monoclinic Zr5C2N3 in C2/m, no. 12 (lattice parameters set to Ti5C2N3 values) was studied in DFT-PBEsol, where its density of states N(E) averaged over approximately E_F ± 0.2 eV equals 0.221 states/eV per atom.